Computed values

With r2SCAN meta-GGA, we obtain for rhombohedral ZrTi2MnO6 (#146) a magnetic moment per atom of 0.6 μB per atom.
Calculations on hexagonal NiCsCl3 (#194) (+1.2% [0001] uniaxial strain) with DFT (PBEsol) yield a magnetic moment per atom of 0.4 μB per atom.
With DFT-LDA, we obtain for InVTe4 (P2/m) (+2.25% biaxial strain in the (001) plane, other dimensions held) a magnetic moment per atom of 0.0 μB per atom.
Calculations on CoCuIn (P63/mmc) with DFT (PBE) yield a magnetic moment per atom of 0.4 μB per atom.